{"compound": "TiCo2P2", "space_group": "P-3m1", "method": "MACE-MPA-0 (machine-learned potential)", "formation enthalpy [eV/atom]": -0.79}